compound  case  functional  remark  result
a free-standing (001) film of 6 cation layers cut from tetragonal (P42/nmc) HfO2  indexed on a 3.6 × 3.6 × 5.2 Å cell, 1×2 cell, bare  r2SCAN on r2SCAN+rVV10 geometries  not checked against measurements; it may have no barrier to the lower form; only metastable  surface formation energy (mean of both faces) 1.5 J/m²; E_rel (reference: bulk monoclinic P21/c) 540.5 meV per cation; absolute value of the vacuum-level discontinuity across the film 0.00 eV
vacuum-separated ZrO2 (001) slab containing 6 cation layers and constructed from the monoclinic structure (space group P21/c)  O → 2 F substitution, 2 per 27 Å² on each side  one-shot HSE06 on r2SCAN+rVV10 orbitals and geometries  not checked against measurements  surface formation energy (mean of both faces, relative to the crystal and free HF and H2O at 0 K) -1.0 J/m²; energy with respect to the bulk monoclinic (P21/c) phase and isolated HF and H2O molecules at 0 K -270.5 meV per cation; E_sub per substitution of 2 F for one O on the pristine slab, using HF and producing H2O (negative when energetically favoured) -2.048 eV; IP − IP_bare (each from the bulk valence band edge and averaged over both faces) 1.71 eV